{"formula": "Mg3Sn2PbS3Se3", "sg": "Cm", "xc": "DFT-PBE", "average distance d_avg from Pb to the 6 nearest atoms [Å]": 3.015, "average distance d_avg from Sn to the 6 nearest atoms [Å]": 2.989}
{"formula": "rock-salt rubidium hydride", "sg": "Fm-3m", "case": "neutral point defect V_H, H-rich case, periodic cell with 32 atoms", "xc": "PBE+D3(BJ)", "remark": "doubtful: it includes the strain energy of another functional's geometry", "ΔE_f [eV]": 1.42}
{"formula": "ordered WSe1.5S0.5", "sg": "Cm", "case": "ultrathin sheet, 1-layer-thick film", "xc": "r2SCAN+D3(BJ)", "conduction-band effective mass [m₀]": 0.34}
{"formula": "BiSbTe3", "case": "sheet", "xc": "DFT-PBE", "ionisation energy [eV]": 5.08}
{"formula": "KCaCO3F", "sg": "P-6m2", "case": "point defect Na_K, site fraction 1/4", "xc": "DFT (r2SCAN)", "ΔE_sub [eV]": 0.44}
{"formula": "Be4HfTi3Si4", "sg": "P2/m", "case": "neutral C interstitial, 24-atom cell, from the pure elements", "xc": "PW91", "remark": "doubtful: it includes the strain energy of another functional's geometry", "ΔE_f [eV]": 1.71}
{"formula": "ordered Ga0.5Al0.5As0.25Sb0.75", "sg": "Pm", "xc": "DFT (LDA)", "computed largest E_g near the Fermi energy [eV]": 0.235, "computed HOMO-LUMO energy gap ΔE_HL [eV]": 0.235}
{"formula": "(0001)-oriented ilmenite-type MnNiO3 surface", "case": "18.2 Å slab", "xc": "DFT-PBEsol", "remark": "not the ground state; doubtful", "maximum atom-resolved spin moment [μ_B]": 2.848}
{"formula": "(11-20)-oriented HfTaN2 surface", "sg": "P-6m2", "case": "7.5 Å slab", "xc": "DFT-PBE", "average DOS within approximately ±0.2 eV of the Fermi level [states/eV per atom]": 0.522}
{"formula": "CoCu4", "sg": "C2/m", "case": "(100) surface, 10.9 Å film", "xc": "DFT-PBEsol", "average distance from each atom to its closest neighbor [Å]": 2.458, "film thickness t from the outermost nuclear positions [Å]": 10.01, "smallest interatomic separation [Å]": 2.441}
{"formula": "(0 0 1)-oriented FeTi2S4 surface", "sg": "C2/m", "case": "10.0 Å slab", "xc": "DFT-PBE", "remark": "doubtful", "average DOS within approximately ±0.2 eV of the Fermi level [states/eV per atom]": 0.567}
{"formula": "diindium pentatelluride", "sg": "Cmc21", "case": "ultrathin sheet, 2-layer", "xc": "PBE+D3", "ionisation energy [eV]": 4.95}
{"formula": "(1 1 0)-oriented molybdenum tetraboride surface", "sg": "Immm", "case": "5.1 Å slab", "xc": "DFT-PBEsol", "work function Φ [eV]": 5.03}
{"formula": "titanium", "case": "(0001)-oriented slab, thickness: approx. 12 Å", "xc": "DFT-PBEsol", "lattice parameter along the a axis [Å]": 2.901, "average distance from each atom to its closest neighbor [Å]": 2.742, "thickness between the outermost atoms [Å]": 8.940}
{"formula": "ordered CaSi0.25Ge1.75", "sg": "R3m", "xc": "DFT (r2SCAN)", "volume per atom [A^3/atom]": 23.7}
{"formula": "W3MoSi8", "sg": "P2/m", "case": "Ta substituting for W (site 1 of 2), 1 in 6", "xc": "DFT-PBEsol", "average DOS within approximately ±0.4 eV of the Fermi level [states/eV per atom]": 0.187}